First-principles data

| crystal | space group | case | method | remark | share of the density of states projected onto magnetic ions at the poorer edge of that gap [%] |
|---|---|---|---|---|---|
| CrRb2O3 | C2/c, no. 15 | double counting: following, kelvin: 600 | PBEsol+DMFT at 600 K | - | 67 |
| CrVO3 | P2/c | double counting: following, kelvin: 600 | PBEsol+DMFT at 600 K | - | 79 |
| Na2CoS2 | Ibam | double counting: following, kelvin: 600 | PBEsol+DMFT at 600 K | - | 70 |
| Cu2SrO3 | Cmmm, no. 65 | double counting: following, kelvin: 600 | PBEsol+DMFT at 600 K | - | 61 |
| RuCoBa2O6 | P-3m1, no. 164 | double counting: following, kelvin: 600 | PBEsol+DMFT at 600 K | - | 35 |
| Cr3Li3SiO8 | P2/m, no. 10 | - | PBEsol+DMFT at 600 K | - | 81 |
| BiVK6Te3 | P63mc, no. 186 | double counting: following, kelvin: 600 | PBEsol+DMFT at 600 K | - | 48 |
| manganese(III) orthophosphate (MnPO4) | C2/c, no. 15 | double counting: following, kelvin: 600 | PBEsol+DMFT at 600 K | - | 66 |
| MoCoI5 | C2/m, no. 12 | double counting: following, kelvin: 600 | PBEsol+DMFT at 600 K | - | 0.0 |
| Ni2Li5SbO8 | C2/m, no. 12 | double counting: following, kelvin: 600 | PBEsol+DMFT at 600 K | - | 46 |
| ilmenite-type manganese metagermanate | - | - | PBEsol+DMFT at 600 K | - | 0.0 |
| V2TaFeO8 | P2/m, no. 10 | double counting: following, kelvin: 600 | PBEsol+DMFT at 600 K | - | 77 |
| MnTcBr6 | R-3 | double counting: following, kelvin: 600 | PBEsol+DMFT at 600 K | - | 43 |
| KNiAsO4 | R-3 | - | PBEsol+DMFT at 600 K | - | 0.0 |
| W2MnLa2Ba2O12 | R-3m, no. 166 | - | PBEsol+DMFT at 600 K | - | 1 |
| Mn2Sr2O5 | Pbam, no. 55 | double counting: following, kelvin: 600 | PBEsol+DMFT at 600 K | - | 64 |
| RuMnLiBr6 | P312, no. 149 | double counting: following, kelvin: 600 | PBEsol+DMFT at 600 K | - | 76 |
| Ni2ScRuO6 | R3 | double counting: following, kelvin: 600 | PBEsol+DMFT at 600 K | - | 37 |
| RuMn2Br7 | C2/m, no. 12 | double counting: following, kelvin: 600 | PBEsol+DMFT at 600 K | - | 74 |
| MnY2S4 | Cmc21, no. 36 | double counting: following, kelvin: 600 | PBEsol+DMFT at 600 K | - | 3 |
| Mn3InO5 | R3m | double counting: following, kelvin: 600 | PBEsol+DMFT at 600 K | - | 0.0 |
| Ba2CoMnO6 | C2/m | double counting: following, kelvin: 600 | PBEsol+DMFT at 600 K | - | 66 |
| SnCoLi2O4 | P2/m, no. 10 | - | PBEsol+DMFT at 600 K | - | 15 |
| NiNd2BaO5 | Immm, no. 71 | - | PBEsol+DMFT at 600 K | 4f levels left out | 0.0 |